{"compound": "TiP2S6", "space_group": "R3", "system": "ultrathin sheet, N = 2 layers", "method": "PET-MAD-S 1.6+D3(BJ) (machine-learned potential)", "cleaving energy [J/m^2]": 0.3}
{"compound": "Sn3Pt2S10", "space_group": "C2/m", "system": "ultrathin sheet, 1-layer slab", "method": "rVV10", "cleaving energy [J/m^2]": 0.4}
{"compound": "TaSe3", "space_group": "P2_1/m", "system": "ultrathin sheet, 1-layer slab", "method": "r²SCAN+D3(BJ)", "cleaving energy [J/m^2]": 0.5}
{"compound": "ordered HfS1.5Te0.5", "space_group": "Pm", "system": "ultrathin sheet, 1-layer slab", "method": "rVV10", "cleaving energy [J/m^2]": 0.3}